| formula | system | functional | remark | migration barrier of the pair of substitutional Zn and a vacancy on Cu sites (along [-101]) [eV] | migration barrier of the pair of substitutional Zn and a vacancy on Cu sites (along [1-21]) [eV] | migration barrier of the Zn interstitial or interstitialcy (along [-101]) [eV] | migration barrier of the Zn interstitial or interstitialcy (along [1-21]) [eV] |
|---|---|---|---|---|---|---|---|
| zinc interfacial diffusion at the coincidence-lattice interface of Cu(111) against Ru(0001) | 13:12 coincidence cell, rotation angle 16.1°, Ru strained by -2.7% and -2.7% | PBEsol | the same calculation in r2SCAN missed its lab check; an idealized interface | 0.80 | 0.80 | 0.42 | 0.42 |